Simulation summary

crystal & symmetry & functional & remark & formation energy per atom [eV/atom] \\
\hline
BaPdO3 & P63mc & LDA & doubtful: it includes the strain energy of another functional's geometry & -1.8 \\
Ca4Cu4SbAs3 & I4mm & r2SCAN+SOC & - & -0.8 \\